Calculated properties

[r²SCAN] hexagonal Ca1 Cd1 Pb1 in P6̄2m, No. 189: states at Fermi level with spin-orbit coupling = 0.19 per eV per atom
[r²SCAN] Fe4Rh2Ir3 in C2/m: bulk modulus = 241 GPa
[r2SCAN+rVV10] beta-zirconium nitride bromide: mean Bader basin volume (Zr) = 11.4 Å³, mean Bader basin volume (N) = 13.5 Å³, mean Bader basin volume (Br) = 31.3 Å³
[HSE06] triclinic Ag1 Ca1 F5 in P1̄, No. 2: computed band gap = 2.2 eV